| Compound | Space group | Theory | Remark | Formation enthalpy [eV atom⁻¹] | experimental value |
|---|---|---|---|---|---|
| HfSnTiN₃ | I4mm | GGA-PBEsol | - | -0.93 | - |
| ZrMoNb₂N₄ | P6̄m2 | GGA-PBEsol | - | -1.18 | - |
| ilmenite CdSnO₃ | R3̄ | LAK | doubtful: it includes the strain energy of another functional's geometry | -1.80 | - |
| TiNbGe | P3m1 | PET-MAD-S 1.6 (machine-learned potential) | doubtful: it relaxed to a cell whose proportions differ from the given one's by over 8% | -0.11 | - |
| TaNbAg₂ | P4/mmm | PET-OMAD-S (machine-learned potential) | - | 0.28 | - |
| NbMoCN | P3m1 | SevenNet-0 (machine-learned potential) | - | -0.37 | - |
| CdZrO₃ | R3̄ | DFT-LDA | - | -2.76 | - |
| PbZnS₂ | P4̄m2 | GGA-PBEsol | - | -0.47 | - |
| beta-LiAl | Fd3̄m | PET-MAD-S 1.6 (machine-learned potential) | - | -0.19 | formation enthalpy -13 kcal/mol (298 K) |
| HfZr₂AlN₄ | I4̄m2 | SevenNet-l3i5 (machine-learned potential) | - | -1.44 | - |
| YLi₂B₂C | I4/mmm | GGA-PBEsol | - | -0.18 | - |
| TiTaNb₂ | P4mm | PET-OMat-S (machine-learned potential) | - | 0.05 | - |
| MoAg₂ | Immm | MS2 | doubtful: it includes the strain energy of another functional's geometry | 0.62 | - |
| NiAs-type SnCu | - | vdW-DF2 | - | 0.14 | - |
| MoAlN₂ | P3m1 | GGA-PBE | doubtful: it includes the strain energy of another functional's geometry | -0.66 | - |
| Hf₂CP | R3̄m | MACE-MPA-0 (machine-learned potential) | - | -1.12 | - |